First-principles data

Q: What does r2SCAN give for hexagonal CeMgCu2 (P6_3/mmc)?
A: The formation energy is -0.11 eV/atom.

Q: What does HSE06 give for triclinic Ag2HgSnTeSe3 (P1)?
A: The formation energy is -0.32 eV/atom.

Q: What does r2SCAN give for tetragonal HfTi4Bi4 (I4/m) (nonmagnetic calculation)?
A: The formation energy is -0.22 eV/atom.

Task: estimate the HSE06 result for trigonal Sc2In4O9 (P-3c1).
Answer: formation energy -2.30 eV/atom